DFT results

[r2SCAN on r2SCAN+rVV10 geometries] α-cristobalite SiO2(101) with 4.9 single silanols per nm², O atom (in C2H6ClO3Si; bonded to O and Si) of the adsorbed product of the step O-SiMe2Cl* + O3 → O-SiMeCl(OOOMe)* (earlier: SiMe2Cl2 binds at O-H and loses Cl as HCl), coverage 0.61 per nm² (remark: the product may have lower forms; less sure, as electrons probably drifted into a level that the hole pulls down): Bader charge on O in the core-hole state, including the charge of the hole = -0.46 e, adsorbate Bader electron gain in the core-hole state (overstates charge transfer) = 0.09
[r2SCAN on r2SCAN+rVV10 geometries] aminated monoclinic HfO2(001) (bridging NH2: 3.8 nm⁻², bridging OH: 3.8 nm⁻²), surface N atom (bonded to 3 H and Hf; donating an H bond to O; 0.9 Å above the adsorbate-free surface's top heavy atom) beside reacted HCOOH (split into CHO2 (on Hf) and H (on N)), 0.95 nm⁻² coverage (remark: the surface is metastable, as it has a lower form; other products may be lower): ground-state QTAIM charge of N = -1.28 e, Bader charge on N in the core-hole state, including the charge of the hole = -1.30 e
[HISS] corundum (aluminium oxide), As_O defect, net magnetization 0 μB (q = +3), 1 μB (q = +2), metastable geometry for q = +3 (remark: it has rearranged away from the named sites; one charge is never the lowest (negative U); such barriers missed their lab check, and real ones can be far lower): Marcus activation energy for electron capture by the defect in charge state +3 = 1.30 eV, ΔEb for hole capture, q = +2 (classical, from potential energy curves along the configuration coordinate) = 0.48 eV, nonradiative hole capture barrier in the Marcus approximation, charge state +2 before capture = 0.18 eV
[DFT-r2SCAN] amorphous In-Ga-Zn oxide (In:Ga:Zn = 1:3:6), O atom (bonded to 1 In, 2 Ga and 1 Zn; 2.83 Å from the defect) at an O vacancy (charge +2; the missing O was bonded to 1 Ga and 3 Zn; nearest metals Zn at 1.7 Å, Ga at 2.3 Å, Ga at 2.6 Å, Zn at 2.8 Å and Zn at 2.8 Å) (remark: such values missed their lab check; a learned potential made the glass; includes a lasting rearrangement of the glass): oxygen-17 quadrupolar coupling C_Q = -1.91 MHz, η (EFG) = 0.64
[HSE06 on r2SCAN geometries] amorphous In-Ga-Zn oxide (In:Ga:Zn = 3:1:1), In atom (bonded to 6 O at 2.07 to 2.35 Å) (the higher in coupling of 2 such), defect-free, quenched sample 7 (remark: such values missed their lab check, which had only other elements; a learned potential made the glass; the sign means little, as η is near 1): ¹¹⁵In C_Q = 212 MHz
[optB88-vdW//rev-vdW-DF2] H2O adsorbed on Si-terminated NiSi2(111) precovered with 15.6 Si per nm², 1.15 nm² cell (remark: the same calculation in rev-vdW-DF2 missed its lab check on clean surfaces; it binds differently on the clean surface): ΔE_ads relative to the clean surface (positive = weaker adsorption) = 0.04 eV
[rev-vdW-DF2] cleavage of AlBr2I* into AlBr2* + I* on a D0₂₃ ZrAl3(110) slab terminated by Al (remark: this method missed its lab check; the saddle is mainly another motion than the bond's breaking): activation barrier relative to the adsorbed reactant = 0.04 eV, ETS relative to the gas-phase reactant = -2.45 eV
[DFT-r2SCAN] diamond cubic Si [Fd-3m], O on Si's site, net spin 1 μB at charge +1 and 0 μB at charge 0 (remark: it has rearranged away from the named sites; one charge would lose its carrier to a band; this method missed its lab check): E(+1/0) - E_VBM = -0.10 eV, E_CBM - E(+1/0) = 0.87 eV; vs experimental value: Si (Fd-3m): defect level below the conduction band 0.16 eV (for O, donor, one of two levels), defect level below the conduction band 0.15 eV (single crystal, for O, oxygen donor, deeper level, DLTS)
[LAK on r2SCAN geometries] Cl_O-doped MgZnO2 (Pmc2_1, 1.56% of O sites, 6.6×10^20 cm^-3), ordered alloy, periodic array of neutral dopants, site beside 2 Mg and 2 Zn, at the undoped r2SCAN lattice, site symmetry m, no spin-orbit coupling (remark: the same calculation in HSE06 missed its lab check; another form is close in energy, and other methods may prefer it): EF relative to the VB edge = 3.618 eV, optical band gap widening = 0.769 eV, optical effective mass of electrons m*_opt = 0.445 m_0, Drude plasma frequency = 1.43 eV
[PBEsol on r2SCAN geometries] niobium(III) nitride (NbN) [P-6m2], Os_i diffusion (remark: not checked against measurements): barrier to migration parallel to the (001) plane = 1.32 eV, migration barrier in all three dimensions = 2.51 eV, highest saddle-point energy along the Os diffusion path relative to bulk Os = 13.27 eV
[r2SCAN on HSE06 geometries] cubic boron nitride, nearest-neighbor v_B–O_N pair, charge -1, spin 1/2, about Cs symmetry, nucleus: N with 3 B at 1.47 to 1.49 Å, 2.74 Å from the atom with the most spin, mean of 2 alike (remark: in a test radical the isotropic part was over 25% off the all-electron value): isotropic ¹⁴N hfcc = 13.8 MHz, axial part b of the ¹⁴N hyperfine interaction (A∥ = a_iso + 2b) = 6.20 MHz
[HSE06 on r2SCAN geometries] amorphous Ga-Zn oxide (Ga:Zn = 5:1), O atom (bonded to 3 Ga and 1 Zn at 1.87 to 2.12 Å), defect-free, quenched sample 4 (remark: such values missed their lab check; a learned potential made the glass): oxygen-17 quadrupolar coupling C_Q = -2.45 MHz